{"formula": "PdPtF₆ (palladium platinum fluoride)", "sg": "#14", "xc": "r2SCAN", "effective electron mass along c* [m_e]": 1.9, "m_e* along a [m_e]": 3.6, "electron effective mass along the b axis [m_e]": 4.7}
{"formula": "orthorhombic SrCuO₂", "xc": "r2SCAN", "m_e* along c [m_e]": 0.86, "electron effective mass along the b axis [m_e]": 34}
{"formula": "La₂ZnPtO₆ (lanthanum zinc platinum oxide)", "sg": "#14", "xc": "r2SCAN", "electron effective mass along the b axis [m_e]": 1.1, "electron effective mass along a direction 7° from the reciprocal axis c* [m_e]": 1.2, "m_e* at 7° from a [m_e]": 1.4}
{"formula": "BaCrOsO6", "sg": "P312", "xc": "r2SCAN", "conduction-band effective mass parallel to the ab plane [m_e]": 0.64}
{"formula": "YAgS₂ (yttrium silver sulfide)", "sg": "#109", "xc": "r2SCAN", "conduction-band effective mass parallel to the ab plane [m_e]": 0.34, "m_e* along c [m_e]": 0.23}
{"formula": "NaLaBe₂H₈ (sodium lanthanum beryllium hydride)", "sg": "#147", "xc": "r2SCAN", "conduction-band effective mass parallel to the ab plane [m_e]": 2.2, "m_e* along c [m_e]": 8.6}
{"formula": "KGaAsH", "sg": "#156", "xc": "r2SCAN", "conduction-band effective mass parallel to the ab plane [m_e]": 0.083, "m_e* along c [m_e]": 0.48}
{"formula": "ordered K₁.₅Li₀.₅CdH₄", "sg": "#164", "xc": "r2SCAN", "conduction-band effective mass parallel to the ab plane [m_e]": 0.59, "m_e* along c [m_e]": 0.48}
{"formula": "CaTbInBr₆ (calcium terbium indium bromide)", "sg": "#163", "xc": "r2SCAN+rVV10", "conduction-band effective mass parallel to the ab plane [m_e]": 1.4, "m_e* along c [m_e]": 0.94}
{"formula": "Y3BiSe6", "sg": "P21/m", "xc": "r2SCAN+rVV10", "electron effective mass along the b axis [m_e]": 0.45, "m_e* along c [m_e]": 2.3, "conduction-band effective mass along the bc-plane normal [m_e]": 21}
{"formula": "CsAsH", "sg": "#12", "xc": "r2SCAN+rVV10", "m_e* at 32° from [101] [m_e]": 0.42, "electron effective mass along the b axis [m_e]": 0.82, "m_e* at 13° from [101̄] [m_e]": 2.2}
{"formula": "NiMnSc2O6", "sg": "P21/c", "xc": "r2SCAN+U", "electron effective mass along the b axis [m_e]": 1.8, "electron effective mass at 20° from the normal to the bc plane [m_e]": 4.2, "effective electron mass at 20° to the c direction [m_e]": 10}
{"formula": "Nd₂GeB₂O₈", "sg": "#60", "xc": "r2SCAN", "electron effective mass along the b axis [m_e]": 0.67, "m_e* along c [m_e]": 0.68, "m_e* along a [m_e]": 1.2}
{"formula": "SrCr(PO4)2", "sg": "C2/m", "xc": "r2SCAN+U", "m_e* along a [m_e]": 0.54, "electron effective mass along the b axis [m_e]": 5.0, "effective electron mass along c* [m_e]": 21}
{"formula": "C₁₂H₁₂HgI₂N₂", "sg": "#2", "xc": "r2SCAN+rVV10", "conduction-band effective mass at 7° to the b direction [m_e]": 3.6, "electron effective mass at 7° from the normal to the bc plane [m_e]": 6.9}
{"formula": "Rb₂Na₂CeS₄ (rubidium sodium cerium sulfide)", "sg": "#12", "xc": "r2SCAN+rVV10", "electron effective mass along the b axis [m_e]": 26}